Computed values

Calculations on the initial uptake of bis(ethylcyclopentadienyl)ruthenium after the inhibitor (dimethylamino)trimethylsilane (100 Pa; a layer with a one-molecule gap in each cell wherever it stays) on unterminated Ru(0001) vs. β-Si3N4(0001) functionalized with OH at 6.0/nm² and NH at 6.0/nm² (precursor gas at 10 Pa) with transition-state theory on optB88-vdW//r2SCAN+rVV10 (no better than guessing on published processes) (remark: r2SCAN+rVV10 missed its lab check on sticking probabilities; first steps on ideal surfaces, not a film's selectivity; the slab has a lower form; this approach missed its lab check on selectivity; uptake on Ru(0001) may be too high; uptake on hydroxylated Si3N4 is rough) yield a decimal log of the ratio of uptake rates on Ru(0001) and on OH-terminated Si3N4 at 250 °C of 11.9 and a decimal log of the ratio of uptake rates on Ru(0001) and on OH-terminated Si3N4 at 350 °C of 9.8.